First-principles data

Crystal, Space group, Case, Method, Remark, Result
IrAsTe, #198, -, DFT (r2SCAN), -, onset energy of strong light absorption (abs. coeff. 10/μm) 1.950 eV; power reflection coefficient at 589 nm 48.54 %; real part of the complex refractive index at 589 nm 5.471; extinction coefficient at 589 nm 0.808; real part of the complex refractive index at 193 nm 1.646; extinction coefficient at 193 nm 2.657
Au3Cu2, I4/mmm, "Fe substituting for Cu, 1 in 10", DFT (LDA), -, density of states N(E) averaged over approximately E_F ± 0.4 eV 0.403 states/eV per atom; spin polarization near the Fermi level -35.99 %; total spin moment per cell 3.158 Bohr magnetons; largest atomic spin magnetic moment 2.842 Bohr magnetons
ordered InP0.25As0.5Sb0.25, #121, -, DFT-PBEsol, -, calculated band-gap energy 0.00 eV
CoPt, I41/amd, "(110) surface, 9.2 Å film", hybrid DFT (HSE06), doubtful: it includes the strain energy of another functional's geometry, surface energy σ 1.36 J m-2
Ca2Mg3Ir, P63/mmc, "(10-10) surface, 10.2 Å film", DFT-PBEsol, -, surface energy σ 0.74 J m-2
Ti2Mo2N3, #139, "neutral point defect V_N (next to 2 Mo and 4 Ti), 35-atom host supercell, chemical potentials taken from the elemental phases", hybrid DFT (HSE06), doubtful: it includes the strain energy of another functional's geometry, defect formation energy 2.42 eV
BaAs2, #7, "point defect P_As (site 4 of 6), substitution level 1/24", hybrid DFT (HSE06), -, calculated largest E_g near the Fermi energy 0.950 eV; calculated ε(lowest unoccupied) − ε(highest occupied) 0.950 eV
Ta6VC7, #166, "point defect W_Ta (site 1 of 3), 5.56% W-doped", DFT (r2SCAN), -, lattice parameter a 3.132 Å; c-axis lattice parameter 53.31 Å; ⟨d⟩ from the doped site to its 6 NNs 2.218 Å; ΔV_atom/V_atom -0.334 %
CaLaIr4AsP3, #44, -, DFT-PBEsol, -, enthalpy of formation -0.83 eV atom⁻¹
ZrVGe, #139, "(001) surface, 21.6 Å thick layer", DFT-PBEsol, -, surface energy σ 1.93 J m-2
ordered Cd0.2Zn0.8Se0.2Te0.8, #44, "(100) surface, 4.3 Å thick layer", HSEsol, -, E_vac − E_VBM 6.06 eV
Ti3Ni3Ge2Si, #189, "neutral point defect V_Ge, 27-atom host supercell, chemical potentials taken from the elemental phases", MACE-MPA-0 (machine-learned potential), -, defect formation energy 3.06 eV